Computed values

LAK predicts that Pd<sub>6</sub>GeSi<sub>2</sub> (P-6, no. 174) has a density of states within about 0.2 eV of the Fermi energy of 0.201 states/eV per atom.
r2SCANh gives In2GaAsSb2 (Pmn21) (remark: doubtful) a calculated E<sub>g</sub>^dir of 0.450 eV.
WC predicts that IrCu (R-3m, no. 166) (initial space group C2/m) has a calculated band-gap energy of 0.00 eV.
PBEsol+SOC gives Hf4WC5 (R-3m) a density of states within about 0.2 eV of the Fermi energy of 0.210 states/eV per atom.
SevenNet-0 (machine-learned potential) gives YBi<sub>2</sub> (Cmce, no. 64) an average volume per atom of 30.7 A^3/atom.
DFT-PBE gives CoAu5Cu4 (Imma) a total magnetic moment per atom of 0.18 μ_B/atom.
RPBE gives Mg5S4Se (I-4m2) an average volume per atom of 25.1 A^3/atom.
PBEsol+D3(BJ) gives rock-salt beryllium oxide a formation energy from the elements of -2.46 eV atom⁻¹. In the lab, BeO (bromellite, P63mc) shows a formation enthalpy of -145.7 kcal/mol.
DFT-PBEsol predicts that Ba2CaTeO6 (I4/m) has an ε(0) of 18.2.
DFT-r2SCAN predicts that PdPt<sub>2</sub>NiSi<sub>4</sub> (Pm, no. 6) (pressurized to 8 GPa) has a unit cell dimension a of 5.390 Å, a lattice constant b of 3.463 Å, a cell parameter along the c axis of 5.870 Å, a density of 10.12 g cm⁻³, a mean nearest-neighbor separation of 2.350 Å and a shortest Pt–X distance (X in the first shell) of 2.386 Å.
DFT-PBEsol gives CdTiSb2 (R3m) an average volume per atom of 25.7 A^3/atom.
DFT-PBEsol predicts that Ge<sub>3</sub>Si<sub>3</sub>N<sub>8</sub> (Pm, no. 6) ((100) plane strained biaxially by -1.5%) has a unit cell dimension a of 7.858 Å, a lattice constant b of 2.948 Å, a cell parameter along the c axis of 7.726 Å, a density of 4.397 g cm⁻³, a mean nearest-neighbor separation of 1.753 Å and a shortest N–X distance (X in the first shell) of 1.722 Å.
DFT-PBEsol gives defect chalcopyrite cadmium gallium telluride ((001) plane strained biaxially by +3.6%) an energy relative to the unstrained structure of 7.934 meV/atom and an average in-plane normal stress (+ tensile, − compressive) of 1.094 GPa.
rev-vdW-DF2 predicts that GeSnS<sub>2</sub>Se<sub>2</sub> (P3m1, no. 156) has a formation energy from the elements of -0.29 eV atom⁻¹.
DFT-PBE gives LiCuMn4S8 (F-43m) (on the lattice of LiCuTi4S8) a total magnetic moment per atom of 0.85 μ_B/atom.
DFT-PBEsol predicts that LiLaW<sub>2</sub>Se<sub>8</sub> (I-4, no. 82) has an electron effective mass m* of 0.79 m_0.
DFT-PBE gives ScCdSi (P-6m2) an average volume per atom of 19.1 A^3/atom.
DFT-PBEsol gives ScGa4Al3N8 (Pm) a calculated band-gap energy of 2.72 eV.
PBE+D3(BJ) gives HgGaSeTe (P-6m2, no. 187) (remark: doubtful) a density of states within about 0.2 eV of the Fermi energy of 0.031 states/eV per atom.
r2SCAN+D3(BJ) predicts that a sheet of Bi2Te2Se has a directionally averaged hole effective mass (harmonic mean) of 0.332 m_0.
DFT (LDA) gives HfNbCN (R3m, no. 160) a density of states within about 0.2 eV of the Fermi energy of 0.320 states/eV per atom and a Fermi-surface average of v<sub>F</sub> of 6.976 10⁵ m/s.
revPBE gives a two-dimensional crystal of NbMoS<sub>2</sub>Se<sub>2</sub> a density of states within about 0.2 eV of the Fermi energy of 0.539 states/eV per atom.
PET-OMat-S (machine-learned potential) predicts that V6PtSi (Pm-3) (-0.75% biaxial strain in the (001) plane) has a lowest zone-center optical phonon frequency (negative if imaginary) of 132.3 cm^-1.
DFT-PBE gives Ca<sub>2</sub>TiTaO<sub>6</sub> (P4/mmm, no. 123) an average volume per atom of 12.5 A^3/atom.